{"formula": "amorphous In-Ga-Zn-O (In:Ga:Zn = 5:1:3)", "case": "Zn atom (bonded to 4 O; 2.95 Å from the defect) at an O vacancy holding one H (charge +1; as H on metal; the missing O was bonded to 1 Ga and 2 Zn; nearest metals Ga at 1.8 Å, Zn at 2.0 Å, Zn at 2.3 Å, Zn at 2.9 Å and Zn at 3.2 Å)", "xc": "HSE06 on r2SCAN geometries", "remark": "such values missed their lab check; a learned potential made the glass", "⁶⁷Zn quadrupolar coupling constant C_Q [MHz]": 25.7}
{"formula": "amorphous In-Ga-Zn-O (In:Ga:Zn = 1:1:2)", "case": "Zn atom (bonded to 4 O; 3.67 Å from the defect) at an O vacancy (charge 0; the missing O was bonded to 1 In and 3 Zn; nearest metals In at 1.6 Å, Zn at 1.8 Å, Zn at 2.3 Å, Zn at 2.4 Å and Ga at 3.6 Å)", "xc": "LAK on r2SCAN geometries", "remark": "such values missed their lab check; a learned potential made the glass", "⁶⁷Zn quadrupolar coupling constant C_Q [MHz]": -19.2}
{"formula": "non-crystalline Ga-Zn oxide of metal composition Ga:Zn = 1:2", "case": "Zn atom (bonded to 4 O; 2.80 Å from the defect) at an O vacancy holding two H (charge 0; as two H on metals; the missing O was bonded to 1 Ga and 3 Zn; nearest metals Zn at 1.6 Å, Ga at 1.9 Å, Zn at 1.9 Å, Zn at 3.0 Å and Zn at 3.2 Å)", "xc": "r2SCAN meta-GGA", "remark": "such values missed their lab check; a learned potential made the glass", "⁶⁷Zn quadrupolar coupling constant C_Q [MHz]": -25.3, "electric-field-gradient (EFG) asymmetry η": 0.66}
{"formula": "amorphous InGaZnO4 cooled from the melt at 270 K/ps", "case": "Zn atom (bonded to 4 O; 3.30 Å from the defect) at an O vacancy holding one H (charge +1; as H on metal; the missing O was bonded to 2 In and 1 Ga; nearest metals Ga at 1.9 Å, In at 2.3 Å, In at 2.6 Å, Zn at 2.8 Å and In at 3.1 Å)", "xc": "LAK on r2SCAN geometries", "remark": "such values missed their lab check; a learned potential made the glass", "⁶⁷Zn quadrupolar coupling constant C_Q [MHz]": 44.3}
{"formula": "non-crystalline In-Zn oxide of metal composition In:Zn = 1:3", "case": "Zn atom (bonded to 5 O; to 4 O without the defect; 3.66 Å from the defect) at an O vacancy (charge 0; the missing O was bonded to 2 In and 2 Zn; nearest metals Zn at 1.5 Å, In at 1.9 Å, In at 2.4 Å, Zn at 2.6 Å and Zn at 3.0 Å)", "xc": "LAK on r2SCAN geometries", "remark": "such values missed their lab check; a learned potential made the glass; it may ionize in a larger cell; includes a lasting rearrangement of the glass", "⁶⁷Zn quadrupolar coupling constant C_Q [MHz]": -18.3}
{"formula": "amorphous In-Ga-Zn-O (In:Ga:Zn = 1:1:4)", "case": "Zn atom (bonded to 4 O at 1.94 to 2.08 Å), melt-quench model no. 4, without defects", "xc": "LAK on r2SCAN geometries", "remark": "such values missed their lab check; a learned potential made the glass", "⁶⁷Zn quadrupolar coupling constant C_Q [MHz]": -13.4}
{"formula": "amorphous In-Ga-Zn oxide (In:Ga:Zn = 1:3:2)", "case": "Zn atom (bonded to 4 O at 1.94 to 2.04 Å), defect-free, quenched sample 5", "xc": "r2SCAN with semicore states", "remark": "such values missed their lab check; a learned potential made the glass", "⁶⁷Zn quadrupolar coupling constant C_Q [MHz]": 32.8}
{"formula": "amorphous In-Ga-Zn-O (In:Ga:Zn = 3:1:1)", "case": "Zn atom (neighbours O at 2.04, 2.08, 2.11 and 2.13 Å; H at 1.67 Å; nearest metal Zn at 2.92 Å; 1.67 Å from the defect) at interstitial H (charge -1; as H on metal; nearest metals Zn at 1.7 Å, In at 1.9 Å, In at 3.0 Å, In at 3.3 Å and Ga at 3.4 Å)", "xc": "HSE06 on r2SCAN geometries", "remark": "such values missed their lab check; a learned potential made the glass; usually not the lowest form at this charge", "⁶⁷Zn quadrupolar coupling constant C_Q [MHz]": 19.3, "electric-field-gradient (EFG) asymmetry η": 0.82}